{"compound": "isolated Ru adatom on Cu(111) with 25% Mg in the top layer", "method": "RPBE", "remark": "not checked against measurements; functionals disagree on its spin; the added element's arrangement is assumed", "lowest hopping diffusion barrier [eV]": 0.709, "adatom–substrate atom exchange barrier [eV]": 0.599}
{"compound": "SiH4/C54-TiSi2(111) (Si termination, Cl precoverage 10.3 nm⁻²)", "system": "surface cell area 1.36 nm²", "method": "optB88-vdW//rev-vdW-DF2", "remark": "the same calculation in rev-vdW-DF2 missed its lab check on clean surfaces; the surface itself rearranges; the layer rearranges into a lower form than its reference; a pose with a barely broken bond is lower; an adsorbed state may be short-lived; the layer has a lower arrangement that the search missed; may include a further rebuilding of the surface", "change in adsorption energy relative to the clean surface (positive = weaker binding) [eV]": -0.02}
{"compound": "interstitial hydrogen in low-density amorphous InGaZnO4 (5.53 g/cm³)", "method": "r2SCAN", "remark": "a learned potential made the glass; the activation energy is too high, to judge by measurements", "standard deviation over samples of the long-range migration barrier from the deepest site, charge +1 [eV]": 0.09}
{"compound": "the gas-phase reaction BiCl2(OSiMe3) → BiCl2 + OSiMe3", "method": "a collision-limit estimate on ωB97M-V//PBE0-D3(BJ)", "remark": "not checked against measurements", "log10(k∞,max/s⁻¹) at 200 °C": -15.7, "log10(k∞,max/s⁻¹) at 300 °C": -9.5, "log10(k∞,max/s⁻¹) at 400 °C": -5.2}
{"compound": "a-SiO2 with an OH site density of 4.1 sites/nm²", "system": "H2 adsorbed on a full inhibitor layer of trimethoxy(phenyl)silane (bound by SiPh(OMe)3 + H* → SiC8H11O2* + CH4O; 2.1 per nm²), 1.45 nm² supercell, gas pressure 10 Pa", "method": "transition-state theory on r2SCAN+rVV10", "remark": "this method missed its lab check on layers' densities and losses; one patch of a glass that a learned potential made; the slab has a lower form", "log10(equilibrium coverage) of the molecularly adsorbed species at 250 °C, as a fraction of sites and with reactions neglected": -7.3}
{"compound": "formation of Ti(SiF2I)I3 from TiI4 and SiF2 via gas-phase insertion", "method": "transition-state theory with Eckart tunneling on r2SCAN-D4//ωB97X-D3(BJ)", "remark": "the same calculation in ωB97M-V missed its lab check on rates; overstated, as the saddle lies below the reactants; may be far slower at low pressure", "log10 k_HPL at 100 °C (k in cm³/molecule/s)": -12.9, "log10 k_HPL at 200 °C (k in cm³/molecule/s)": -13.1, "log10 k_HPL at 300 °C (k in cm³/molecule/s)": -13.2, "log10 k_HPL at 400 °C (k in cm³/molecule/s)": -13.3}
{"compound": "non-crystalline In–Ga–Zn oxide with [In]:[Ga]:[Zn] = 5:1:3", "system": "O atom (neighbours Ga at 1.87 Å (which has 4 O), Zn at 1.88 Å (3 O), Zn at 1.91 Å (4 O); 2.86 Å from the defect) at an O vacancy (charge +2; the missing O was bonded to 2 In and 2 Zn; nearest metals In at 2.4 Å, Zn at 2.5 Å, Zn at 2.5 Å, In at 2.7 Å and Zn at 3.0 Å), spectrum broadened by 1 eV, photon energies calibrated using the experimental ZnO peak", "method": "r2SCAN with a full core hole", "remark": "such values missed their lab check; a learned potential made the glass", "E_onset (O K-edge, σ = 0.25 Mb) [eV]": 531.87, "absorption-weighted mean photon energy ⟨E⟩ at the O K edge from 528 to 548 eV [eV]": 538.64, "energy of the 1st of 4 peaks in the oxygen K-edge X-ray absorption spectrum [eV]": 535.1, "O K-edge photoabsorption peak location (no. 2 of 4) [eV]": 538.1, "hν at O K-edge XAS peak 3 of 4 [eV]": 540.5, "X-ray absorption peak energy Ep (O K edge, 4th of 4 peaks) [eV]": 545.1}
{"compound": "clean InP(110) surface", "system": "reaction SiH4(g) → SiH3* + H* (dissociative adsorption; SiH3 goes to the P atom and H to the In atom) at two top atoms that surface each other across a trough (bare In and bare P), 1.47 nm² supercell", "method": "r2SCAN+rVV10", "remark": "charges from the smooth valence density", "total Bader charge of the atoms that came from the gas (at the transition state) [e]": 0.11, "total Bader charge of the atoms that came from the gas (with the products adsorbed) [e]": 0.22}
{"compound": "V_O in amorphous Ga-Zn-O (Ga:Zn = 5:1 at. ratio)", "system": "avg. over sites", "method": "HISS", "remark": "a learned potential made the glass; leaves out levels buried in the valence band, so may be too shallow", "filled Kohn-Sham defect level relative to the conduction band minimum, charge 0 [eV]": -3.09}
{"compound": "amorphous In-Ga-Zn oxide (In:Ga:Zn = 2:1:2)", "system": "In atom (neighbours O at 2.06, 2.07, 2.09, 2.21 and 2.31 Å; nearest metal Zn at 2.92 Å; 5.73 Å from the defect) at an O vacancy holding one H (charge 0; as H on metal; the missing O was bonded to 1 In, 1 Ga and 1 Zn; nearest metals Ga at 1.8 Å, Zn at 1.9 Å, In at 2.7 Å, Zn at 3.0 Å and Zn at 3.3 Å)", "method": "HSE06 on r2SCAN geometries", "remark": "a learned potential made the glass; it may ionize in a larger cell; this form is never the stable one in HSE06", "s-orbital spin population in the atom's PAW sphere [electrons]": 0.005, "np↑ − np↓ within the atomic PAW sphere [electrons]": 0.002, "local d spin magnetization in the PAW sphere [electrons]": 0.002}
{"compound": "vapor-phase elimination of atomic Cl from RhCl2 to give RhCl", "method": "ωB97M-V//ωB97X-D3(BJ)", "remark": "not checked against measurements", "BDE at 0 K [eV]": 3.06}
{"compound": "the aqueous cleavage of the Zr-O bond of ZrF3-OZr(OH)3 (a cluster model of ZrO2) by HF with H3O⁺", "system": "3 further explicit waters, etchant at 1 mol/L, its parts already together, a path on which the metal first binds the new group", "method": "ωB97M-V/SMD//B3LYP-D4", "remark": "this method missed its lab check; the metal has fewer neighbors than in many solids, so may react far more easily than its film; the metal may hold too few waters; ωB97M-V's barriers on metals are below measured ones; forms with a further bridge, which can be much lower, were left out", "gas-phase electronic energy component of the Gibbs free energy of activation at 25 °C [kJ mol⁻¹]": 76.7, "implicit solvation contribution to the free energy barrier at 25 °C [kJ mol⁻¹]": -14.1, "ZPE correction to the activation free energy at 25 °C [kJ mol⁻¹]": -3.7, "thermal enthalpy part of the Gibbs energy barrier at 25 °C [kJ mol⁻¹]": -1.0, "entropic component of the activation free energy (−TΔS, 25 °C) [kJ mol⁻¹]": 1.9}
{"compound": "the gas-phase ion-pair formation e⁻ + BOCl2 → BOCl⁺ + Cl⁻ + e⁻", "method": "r2SCAN-D4//ωB97X-D3(BJ)", "remark": "not checked against measurements", "Eth (thermochemical, 0 K) [eV]": 9.98}
{"compound": "gaseous Si(CF3)F", "system": "name: fluoro(trifluoromethyl)silicon", "method": "binary-encounter-Bethe (BEB) theory on Hartree-Fock orbitals with an ωB97M-V threshold", "remark": "not checked against measurements", "Maxwellian electron-impact ionization rate coefficient at Te = 2 eV [m³/s]": 1.1e-16, "Maxwellian electron-impact ionization rate coefficient at Te = 3 eV [m³/s]": 8.6e-16, "Maxwellian electron-impact ionization rate coefficient at Te = 5 eV [m³/s]": 6e-15, "Maxwellian electron-impact ionization rate coefficient at Te = 10 eV [m³/s]": 3.7e-14}
{"compound": "electron-induced heterolytic cleavage MoCl5(NH2) → MoCl4(NH2)⁺ + Cl⁻ in the gas phase", "method": "ωB97M-V//ωB97X-D3(BJ)", "remark": "not checked against measurements", "Eth (thermochemical, 0 K) [eV]": 6.48}
{"compound": "Σ55 (756)[11-2] symmetric tilt grain boundary in bcc Nb", "method": "r2SCAN", "remark": "this method missed its lab check", "γGB [J/m²]": 1.237, "excess volume per unit area [Å]": 0.11}
{"compound": "gaseous ScH2", "system": "name: scandium dihydride", "method": "PBE0-D3(BJ)//ωB97X-D3(BJ)", "remark": "not checked against measurements; a ground state's spin is unsure", "adiabatic ionization energy (AIE) [eV]": 6.74}
{"compound": "beta-Si3N4", "space_group": "P63/m, No. 176", "system": "Si-vacancy pair (Si_{N}–V_{N}), first N site 3-coordinate by Si, mean 1.74 Å, second N site 3-coordinate by Si, mean 1.74 Å, spin-only moments 0 μB (charge -2) and 1 μB (charge -3)", "method": "HISS", "ΔQ in the one-dimensional configuration coordinate diagram (-2/-3) [amu^½ Å]": 1.58, "peak atomic displacement for the -2/-3 charge-state pair [Å]": 0.14}
{"compound": "Ru(0001)-(2×2) with 0.25 ML of O in hcp sites", "system": "N atom (bonded to 3 Ru of the surface) of adsorbed atomic N, θ = 0.99 nm⁻²", "method": "r2SCAN+rVV10", "minimum adsorbate–substrate bond length d(N–Ru) [Å]": 1.87, "longest N–Ru bond length to the surface [Å]": 1.94, "height relative to the topmost heavy atom of the surface before adsorption [Å]": 0.0}
{"compound": "amorphous In-Ga mixed oxide with a molar In-to-Ga ratio of 1:2", "system": "O atom (bonded to 2 In and 1 Ga; 3.94 Å from the defect) at interstitial H (charge +1; as a hydroxyl; nearest metals Ga at 2.4 Å, In at 2.5 Å, Ga at 2.6 Å, In at 2.7 Å and Ga at 2.8 Å)", "method": "r2SCAN", "remark": "such values missed their lab check; a learned potential made the glass", "electric quadrupole coupling constant C_Q of the O-17 nucleus [MHz]": 5.57, "quadrupole asymmetry parameter η": 0.84}
{"compound": "W", "space_group": "Im-3m", "system": "r2SCAN structure", "method": "r2SCAN + SOC", "⟨vF⟩ [×10⁵ m/s]": 9.68}
{"compound": "bare Mo(110)", "system": "reaction Ru(EtCp)2 → C14H17Ru* + H* (by C-H scission; Ru(EtCp)2 = bis(ethylcyclopentadienyl)ruthenium) at a full inhibitor layer of aniline (bound by aniline → C6H6N* + ½ H2; 2.6 per nm²), 1.54 nm² cell", "method": "r2SCAN+rVV10", "remark": "an unconfirmed saddle", "Bader net atomic charge of the reacting C at the saddle point [e]": -0.08, "Bader net atomic charge of the reacting H at the saddle point [e]": -0.27}
{"compound": "monoclinic Ga2O3", "system": "Cd-for-Ga substitution (Cd_{Ga}), Wyckoff position 4i, 6-fold coordinated by O, average bond length 2.00 Å", "method": "HSE06", "remark": "may be too shallow; the host's gap may be too narrow; not checked against measurements", "(0/−) charge transition level above the VBM [eV]": 0.96, "(0/−) charge transition level below the CBM [eV]": 3.26}
{"compound": "wz-GaN with a cation-site In concentration of 8.33%", "system": "(0001)-oriented film at -1% biaxial strain, single Ga44In4N48 special quasirandom structure, monodomain", "method": "LDA", "remark": "the same calculation in r2SCAN+rVV10 missed its lab check", "effective piezoelectric coefficient d33,f of a clamped film along the film normal [pm/V]": 1.83}
{"compound": "atomic O adsorbed on Al-terminated θ-CuAl2(001) precovered with 13.7 O per nm²", "system": "surface cell area 1.46 nm²", "method": "rev-vdW-DF2", "remark": "the surface itself rearranges; the layer rearranges into a higher form than its reference, and a lower one may exist; the layer has a lower arrangement that the search missed; may include a further rebuilding of the surface", "adsorbate net charge from Bader charge analysis [e]": -1.73, "change in surface work function after adsorption [eV]": -0.17, "highest harmonic vibrational frequency of the adsorbate [1/cm]": 498}
{"compound": "Fe_W+V_Se defect complex in free-standing 2H-WSe2 single layer", "method": "HSE06", "remark": "such values missed their lab check", "(+/0) charge transition level above the VBM [eV]": 0.10, "(+/0) charge transition level below the CBM [eV]": 1.97, "defect level ε(+1/0) with respect to the vacuum level [eV]": -5.37, "(0/−) charge transition level above the VBM [eV]": 1.17, "(0/−) charge transition level below the CBM [eV]": 0.91, "defect level ε(0/-1) with respect to the vacuum level [eV]": -4.31}
{"compound": "amorphous In-Zn mixed oxide with a molar In-to-Zn ratio of 1:1", "system": "In atom (bonded to 6 O; 2.63 Å from the defect) at interstitial H (charge +1; as a hydroxyl; nearest metals In at 2.5 Å, In at 2.6 Å, In at 2.9 Å, In at 3.2 Å and Zn at 3.2 Å)", "method": "HSE06 on r2SCAN geometries", "remark": "such values missed their lab check, which had only other elements; a learned potential made the glass; includes a lasting rearrangement of the glass", "QCC C_Q for In-115 [MHz]": 106}
{"compound": "gaseous HfCl3(OCH2CF3)⁺", "system": "doublet, rearranged, cation of: trichloro(2,2,2-trifluoroethoxo)hafnium", "method": "ωB97X-D3(BJ)", "d_min(Hf–Cl) [Å]": 2.286, "Hf–O interatomic distance [Å]": 1.908}
{"compound": "N on O's site in amorphous In-Zn oxide (In:Zn = 1:2)", "system": "at an O site originally bonded to Zn at 1.95 Å, Zn at 1.98 Å, In at 2.17 Å, In at 2.28 Å", "method": "HSE06", "remark": "a learned potential made the glass; not checked against measurements, and a related check on crystals missed; a single hole may be bound too weakly; one site in one model", "effective correlation energy U_eff [eV]": 0.46}
{"compound": "amorphous Al2O3 layer contacted on both sides by Ru(0001)", "system": "O atom (bonded to 1 Al at 1.72 Å and 1 Ru at 1.95 Å with an angle of 116°; 1.9 Å into the amorphous Al2O3 from the electrode's outer plane) in a stack", "method": "r2SCAN", "remark": "one small model of the interface; the stack has a lower, rebuilt form", "Bader atomic charge QB(O) in the electronic ground state [e]": -1.34, "number of screening electrons drawn onto the core-hole atom in states within roughly 1 eV of the Fermi energy": -0.03}
{"compound": "the first transition state in the aqueous cleavage of the Zn-O bond of Zn(OH)(H2O)2-OZn(OH)(H2O)2 (a cluster model of an oxide of In, Ga, Zn or Sn, such as IGZO or ITO) by oxalic acid", "system": "3 further explicit waters, etchant at 1 mol/L, a path on which the metal first binds the new group; at this point: Zn-O forms", "method": "ωB97M-V/SMD//B3LYP-D4", "Zn–O(leaving group) Wiberg bond index": 0.21, "IAO atomic charge at the Zn centre [e]": 1.56, "charge of the departing O atom in the intrinsic atomic orbital basis [e]": -1.19}
{"compound": "protolysis reaction AlCl3(g) + (CH3)2NNH2(g) → Al(CH3N(CH3)NH)Cl2(g) + HCl(g)", "method": "ωB97M-V//ωB97X-D3(BJ)", "ΔrH(298 K) [kJ mol⁻¹]": 28.3, "ΔG_rxn (100 °C, 1 bar) [kJ mol⁻¹]": 36.5, "ΔG_rxn (200 °C, 1 bar) [kJ mol⁻¹]": 38.8, "ΔG_rxn (300 °C, 1 bar) [kJ mol⁻¹]": 40.8, "ΔG_rxn (400 °C, 1 bar) [kJ mol⁻¹]": 42.7}